Relaxed structures from a DFT study of anatase TiO2 with 1 Er for Ti and 1 interstitial H in 16 formula units; lowest arrangement found, stress-free

They can include metastable forms, forms that only their symmetry keeps from distorting, and reference structures, such as a clean host or a free molecule. Many lattices were held, and may come from another functional. Learned potentials proposed many of the starting structures, and made any amorphous part.

A crystal, started in the anatase structure (ErTi15HO32), loosely relaxed in PBEsol with the lattice free:
{"group": "Pm", "cell": {"a": 7.581, "b": 7.631, "c": 9.661, "beta": 90.2}, "sites": [["Er", "1b", 0.2544, 0.5, 0.4967], ["H", "1b", 0.0771, 0.5, 0.7505], ["O", "1a", 0.0006, 0, 0.4547], ["O", "1a", 0.246, 0, 0.7333], ["O", "1a", 0.2507, 0, 0.295], ["O", "1a", 0.4999, 0, 0.0403], ["O", "1a", 0.5031, 0, 0.4525], ["O", "1a", 0.7401, 0, 0.705], ["O", "1a", 0.7512, 0, 0.2911], ["O", "1a", 0.9961, 0, 0.0412], ["O", "1b", 0.2051, 0.5, 0.7314], ["O", "1b", 0.2516, 0.5, 0.2693], ["O", "1b", 0.5038, 0.5, 0.036], ["O", "1b", 0.521, 0.5, 0.4404], ["O", "1b", 0.7533, 0.5, 0.2724], ["O", "1b", 0.7597, 0.5, 0.702], ["O", "1b", 0.9873, 0.5, 0.438], ["O", "1b", 0.9955, 0.5, 0.0327], ["O", "2c", 0.2486, 0.2454, 0.9627], ["O", "2c", 0.2582, 0.2312, 0.5604], ["O", "2c", 0.4974, 0.2648, 0.7918], ["O", "2c", 0.5022, 0.2476, 0.2028], ["O", "2c", 0.7466, 0.2448, 0.9544], ["O", "2c", 0.7526, 0.249, 0.5425], ["O", "2c", 0.9949, 0.247, 0.7939], ["O", "2c", 0.9997, 0.2474, 0.2021], ["Ti", "1a", 0.2512, 0, 0.4966], ["Ti", "1a", 0.503, 0, 0.2466], ["Ti", "1a", 0.7504, 0, 0.4988], ["Ti", "1a", 0.9994, 0, 0.247], ["Ti", "1b", 0.0109, 0.5, 0.2374], ["Ti", "1b", 0.5153, 0.5, 0.24], ["Ti", "1b", 0.755, 0.5, 0.4937], ["Ti", "2c", 0.2533, 0.2344, 0.7615], ["Ti", "2c", 0.4992, 0.25, 0.0018], ["Ti", "2c", 0.7497, 0.2501, 0.7465], ["Ti", "2c", 0.9932, 0.2478, 0.0002]]}

A crystal, started in the anatase structure (ErTi15HO32), relaxed in PBEsol with the lattice free:
{"group": "Pm", "cell": {"a": 7.586, "b": 7.581, "c": 9.715, "beta": 90.39}, "sites": [["Er", "1a", 0.5027, 0, 0.9998], ["H", "1b", 0.3112, 0.5, 0.2412], ["O", "1a", 0.0005, 0, 0.7757], ["O", "1a", 0.235, 0, 0.9426], ["O", "1a", 0.2461, 0, 0.5386], ["O", "1a", 0.5012, 0, 0.7718], ["O", "1a", 0.5053, 0, 0.2304], ["O", "1a", 0.7544, 0, 0.5354], ["O", "1a", 0.7675, 0, 0.9379], ["O", "1a", 0.9859, 0, 0.2034], ["O", "1b", 0.0035, 0.5, 0.7928], ["O", "1b", 0.0205, 0.5, 0.2059], ["O", "1b", 0.2497, 0.5, 0.5407], ["O", "1b", 0.2531, 0.5, 0.954], ["O", "1b", 0.441, 0.5, 0.2357], ["O", "1b", 0.5024, 0.5, 0.796], ["O", "1b", 0.7543, 0.5, 0.5441], ["O", "1b", 0.7566, 0.5, 0.9536], ["O", "2c", 0.0005, 0.2517, 0.4557], ["O", "2c", 0.0023, 0.2508, 0.0448], ["O", "2c", 0.2469, 0.2359, 0.296], ["O", "2c", 0.2504, 0.2527, 0.7033], ["O", "2c", 0.5017, 0.251, 0.4631], ["O", "2c", 0.5174, 0.2723, 0.065], ["O", "2c", 0.7505, 0.2687, 0.2952], ["O", "2c", 0.7527, 0.2527, 0.7033], ["Ti", "1a", 0.2383, 0, 0.7428], ["Ti", "1a", 0.7412, 0, 0.7401], ["Ti", "1a", 0, 0, 0.9943], ["Ti", "1b", 0.0028, 0.5, 0.9992], ["Ti", "1b", 0.2502, 0.5, 0.7468], ["Ti", "1b", 0.5016, 0.5, 0.9947], ["Ti", "1b", 0.7551, 0.5, 0.7495], ["Ti", "2c", 0.0034, 0.2479, 0.2491], ["Ti", "2c", 0.249, 0.249, 0.5011], ["Ti", "2c", 0.5068, 0.2415, 0.264], ["Ti", "2c", 0.7554, 0.2522, 0.5024]]}

A crystal, started in the anatase structure (ErTi15HO32), relaxed in r2SCAN+rVV10 with the lattice free:
{"group": "Pm", "cell": {"a": 7.593, "b": 7.591, "c": 9.695, "beta": 90.35}, "sites": [["Er", "1a", 0.5019, 0, 0.9997], ["H", "1b", 0.3155, 0.5, 0.2431], ["O", "1a", 0.0002, 0, 0.7757], ["O", "1a", 0.2345, 0, 0.9431], ["O", "1a", 0.245, 0, 0.5384], ["O", "1a", 0.5008, 0, 0.7707], ["O", "1a", 0.5088, 0, 0.2309], ["O", "1a", 0.7552, 0, 0.5349], ["O", "1a", 0.7667, 0, 0.9384], ["O", "1a", 0.9842, 0, 0.204], ["O", "1b", 0.0032, 0.5, 0.7921], ["O", "1b", 0.0209, 0.5, 0.2061], ["O", "1b", 0.2503, 0.5, 0.5399], ["O", "1b", 0.2526, 0.5, 0.954], ["O", "1b", 0.4435, 0.5, 0.239], ["O", "1b", 0.5023, 0.5, 0.7953], ["O", "1b", 0.7535, 0.5, 0.5439], ["O", "1b", 0.7563, 0.5, 0.954], ["O", "2c", 0.0006, 0.2522, 0.4559], ["O", "2c", 0.0019, 0.2507, 0.0442], ["O", "2c", 0.2471, 0.2347, 0.2953], ["O", "2c", 0.2499, 0.2526, 0.7035], ["O", "2c", 0.5017, 0.2495, 0.4637], ["O", "2c", 0.5148, 0.2727, 0.0645], ["O", "2c", 0.7505, 0.2703, 0.2948], ["O", "2c", 0.7529, 0.2526, 0.7037], ["Ti", "1a", 0.2388, 0, 0.7428], ["Ti", "1a", 0.7418, 0, 0.74], ["Ti", "1a", 0.9991, 0, 0.9938], ["Ti", "1b", 0.0032, 0.5, 0.9995], ["Ti", "1b", 0.2496, 0.5, 0.7465], ["Ti", "1b", 0.5018, 0.5, 0.994], ["Ti", "1b", 0.7551, 0.5, 0.7494], ["Ti", "2c", 0.0033, 0.2478, 0.2489], ["Ti", "2c", 0.2492, 0.2488, 0.5009], ["Ti", "2c", 0.5072, 0.2412, 0.264], ["Ti", "2c", 0.7557, 0.2523, 0.5024]]}

A crystal, started in the anatase structure (ErTi15HO32), relaxed in LDA with the lattice free:
{"group": "Pm", "cell": {"a": 7.519, "b": 7.518, "c": 9.632, "beta": 90.36}, "sites": [["Er", "1a", 0.5033, 0, 0.0005], ["H", "1b", 0.3018, 0.5, 0.2351], ["O", "1a", 0.001, 0, 0.7765], ["O", "1a", 0.2356, 0, 0.9431], ["O", "1a", 0.2471, 0, 0.5387], ["O", "1a", 0.501, 0, 0.7719], ["O", "1a", 0.5063, 0, 0.2315], ["O", "1a", 0.7536, 0, 0.5347], ["O", "1a", 0.7674, 0, 0.9381], ["O", "1a", 0.984, 0, 0.204], ["O", "1b", 0.004, 0.5, 0.7932], ["O", "1b", 0.0267, 0.5, 0.2066], ["O", "1b", 0.2484, 0.5, 0.5405], ["O", "1b", 0.2538, 0.5, 0.9544], ["O", "1b", 0.4337, 0.5, 0.2309], ["O", "1b", 0.5028, 0.5, 0.796], ["O", "1b", 0.7551, 0.5, 0.5445], ["O", "1b", 0.7566, 0.5, 0.9544], ["O", "2c", 0.0004, 0.2511, 0.4559], ["O", "2c", 0.0017, 0.2508, 0.0448], ["O", "2c", 0.2471, 0.2333, 0.296], ["O", "2c", 0.251, 0.2526, 0.7037], ["O", "2c", 0.5015, 0.2533, 0.4635], ["O", "2c", 0.5207, 0.2716, 0.0652], ["O", "2c", 0.7505, 0.272, 0.2951], ["O", "2c", 0.7531, 0.2525, 0.7037], ["Ti", "1a", 0, 0, 0.994], ["Ti", "1a", 0.2432, 0, 0.743], ["Ti", "1a", 0.7454, 0, 0.7402], ["Ti", "1b", 0.0034, 0.5, 0.9991], ["Ti", "1b", 0.2512, 0.5, 0.747], ["Ti", "1b", 0.5023, 0.5, 0.996], ["Ti", "1b", 0.7551, 0.5, 0.7498], ["Ti", "2c", 0.0018, 0.2478, 0.2494], ["Ti", "2c", 0.2487, 0.2491, 0.5012], ["Ti", "2c", 0.5046, 0.2424, 0.2637], ["Ti", "2c", 0.7548, 0.2524, 0.5022]]}
